Computed values

crystal  space group  system  theory  remark  result
rhombohedral Al5 As5 In2 P2  R3m  -  DFT-LDA  -  theoretical width of the largest electronic gap close to EF 0.828 eV; theoretical gap between the highest occupied and lowest unoccupied levels 0.828 eV
double perovskite Sr2CoNbO6  Fm-3m  Sn on the Co site (SnCo), substitution level 1/4  GGA-PBEsol  doubtful  theoretical width of the largest electronic gap close to EF 0.237 eV
tetragonal Al2 O6 W1  P4_2/mnm  Mo on the W site (MoW), substitution level 1/4  HSE06 hybrid DFT  -  theoretical width of the largest electronic gap close to EF 2.640 eV; theoretical gap between the highest occupied and lowest unoccupied levels 2.640 eV
trigonal ordered In0.25Al0.75As  P3m1  -  GGA-PBEsol  -  theoretical width of the largest electronic gap close to EF 0.948 eV; theoretical gap between the highest occupied and lowest unoccupied levels 0.948 eV